Simulation summary

With RPBE at r2SCAN's lattice, we obtain for indium replacing hafnium complexed with the hydrogen interstitial in monoclinic HfO2 in P21/c, monoclinic (charge 0, C1 symmetry, local vibrational mode: the highest of 2, mainly a stretch of O-H) a harmonic wavenumber of 3500 1/cm. Calculations on the band of the P-H stretch of PH2 bonded to Ge (one mode per cell) at the reacting site after the step PH3(g) → PH2* + H* (at the two atoms of one dimer (bare Ge and bare Ge)) on clean Si(001)-2×1 (2.4 nm² cell) with r2SCAN+rVV10 (remark: the product may have lower forms) yield a harmonic wavenumber of 2339 1/cm, an anharmonic wavenumber estimated from a Morse potential of 2245 1/cm and a harmonic freq. (deuterated, H → D) of 1679 1/cm. Calculations on the band of the symmetric O-H stretch of hydrogen-bonded OH2 bonded to Zn (4 modes per cell) on ZnO(10-10) (wurtzite, hydroxylated, terminal OH 3.0/nm², bridging OH 3.0/nm², H2O 3.0/nm²) (1.3 nm² surface cell) with r2SCAN+rVV10 (remark: such values missed their lab check in r2SCAN+rVV10) yield an intensity-weighted mean harmonic frequency of 3031 1/cm and a harmonic freq. (deuterated, H → D) of 2201 1/cm. Calculations on gaseous RhH(CO) (name: carbonylhydridorhodium) with ωB97X-D3(BJ) yield a harmonic vibrational frequency of mode 1 of 6 (ascending order) of 350 1/cm, a harmonic vibrational frequency of mode 2 of 6 (ascending order) of 401 1/cm, a harmonic vibrational frequency of mode 3 of 6 (ascending order) of 543 1/cm, a harmonic vibrational frequency of mode 4 of 6 (ascending order) of 805 1/cm, a harmonic vibrational frequency of mode 5 of 6 (ascending order) of 2116 1/cm and a harmonic vibrational frequency of mode 6 of 6 (ascending order) of 2242 1/cm. With ωB97X-D3(BJ), we obtain for gaseous OsO3⁻ (doublet, anion of: osmium trioxide) a harmonic vibrational frequency of mode 1 of 6 (ascending order) of 143 1/cm, a harmonic vibrational frequency of mode 2 of 6 (ascending order) of 199 1/cm, a harmonic vibrational frequency of mode 3 of 6 (ascending order) of 299 1/cm, a harmonic vibrational frequency of mode 4 of 6 (ascending order) of 866 1/cm, a harmonic vibrational frequency of mode 5 of 6 (ascending order) of 907 1/cm and a harmonic vibrational frequency of mode 6 of 6 (ascending order) of 1017 1/cm. Calculations on the band of the bend of OH bonded to Si (the higher in wavenumber of 2 such; one mode per cell) at the reacting site after the step O-SiH3* + H2O → O-SiH2(OH)* + H2 (earlier: SiH3(NiPr2) binds at O-H and loses NiPr2 as HNiPr2) on (101) surface of α-cristobalite SiO2 with 4.9 Q³ silanols/nm² (1.6 nm² surface cell) with r2SCAN+rVV10 (remark: such values missed their lab check in r2SCAN+rVV10; the product may have lower forms) yield a harmonic wavenumber of 1094 1/cm and a harmonic freq. (deuterated, H → D) of 808 1/cm. With DFT-PBEsol, we obtain for the band of the C-H stretch of CH2 bonded to C and N (the 3rd highest in wavenumber of 3 such; one mode per cell) at the reacting site after the step Hf(NEtMe)4 → Hf(NEtMe)3* + NEtMe* on β-Si3N4(0001) with no adsorbed species (1.5 nm² surface cell) (remark: such values missed their lab check in r2SCAN+rVV10; the product may have lower forms) a harmonic wavenumber of 2762 1/cm. Calculations on the band of the rock of SiH2 bonded to Ge and Si (mixed with the rock of SiH3 bonded to Si; one mode per cell) at the reacting site after the step Si2H6(g) → Si2H5* + H* (at neighbouring atoms of two dimers in one row (bare Ge and bare Ge)) on clean Ge(001)-2×1 (2.6 nm² cell) with DFT-PBEsol (remark: the product may have lower forms) yield a harmonic wavenumber of 315 1/cm.